Within r²SCAN, cubic La5Ir3Ga2 in No. 199 is found to have a field gradient Vzz (Ir) of 40.8 ×10²¹ V/m², a field gradient's asymmetry (Ir) of 0.64, a quadrupole coupling size (Ir) of 805 MHz and a highest NQR line (Ir) of 430 MHz.